Calculations on SiO₂ [Cc] (-3.6% uniaxial strain along [010]) with DFT (r2SCAN) yield a calculated band gap of 6.42 eV. As measured, unstrained SiO2 (phase not stated) has a band gap of 9.0 eV (300 K). Calculations on zinc-blende GaP with GW (G0W0 from PBE) yield a calculated band gap of 2.11 eV. In experiments on GaP (F-43m), the band gap is 2.25 eV (zincblende, indirect). Calculations on SnSi5C6 [P3m1] with HSE06@PBE yield a calculated band gap of 1.60 eV. Calculations on SnO₂ [P3₂21] with GW (G0W0 from PBEsol) yield a calculated band gap of 3.31 eV. In experiments on SnO2 (rutile, P42/mnm), the band gap is 3.5 eV. With PBE+D3(BJ), we obtain for CuPt-ordered InGaAs2 [R3m] (+1.5% biaxial strain in the (0001) plane) (remark: doubtful: the gap is so narrow that the bands may be crossed or inverted) a calculated band gap of 0.05 eV. Experiment gives unstrained Ga0.5In0.5As (alloy, F-43m) a band gap of 0.75 eV. With GW (G0W0 from PBE), we obtain for CaZrO₃ [P3m1] a calculated band gap of 5.34 eV. Calculations on CsInOS [Pmm2] (at 1.5 GPa) with PBE+D3 yield a calculated band gap of 0.27 eV. With DFT (PBE), we obtain for IrMoO₄ [Cmmm] (at 10 GPa) (remark: not the ground state) a calculated band gap of 0.00 eV.